Crystal  Space group  System  Functional  Remark  Result
Al4PAs2Sb  P-42m, No. 111  -  PBE  -  D_calc 3.494 g cm⁻³; average distance from each atom to its closest neighbor 2.473 Å; lattice parameter a 5.802 Å; c 5.796 Å; average distance from Al to its 4 nearest neighbors 2.513 Å
Heusler LiPd2Ga(110) surface  Fm-3m, No. 225  10.5 Å thin film  PBE  -  calculated VBM–CBM gap 0.00 eV
cubic antiperovskite lithium oxide bromide  -  V(O)^×, supercell size: 40 atoms, reference: pure elements  LDA  doubtful: it includes the strain energy of another functional's geometry  E_f 6.79 eV
RuNi  R-3m  neutral Ni vacancy, 32-atom cell  PBEsol  -  mean radial displacement of the defect's first coordination shell (positive outward) -0.013 Å; max. displacement of host atoms 0.022 Å